Computed values

HSE predicts that interstitial H near the interface of amorphous Al2O3 on amorphous In3GaZn2O8 (3.2 Å into the amorphous Al2O3 from interface 1, bonded to 1 O at charge +1, bonded to 3 Al at charge -1) (remark: one site in one model; a metastable level; this method missed its lab check; includes rebonding) has a vertical charge transition level above the VBM of amorphous In₃GaZn₂O₈ (charge -1 → 0) of 0.21 eV, an ionic relaxation energy in charge state 0 after a vertical transition from charge state -1 of 2.02 eV and a 1D configuration coordinate offset ΔQ, charge states 0/-1 of 6.6 amu^½ Å.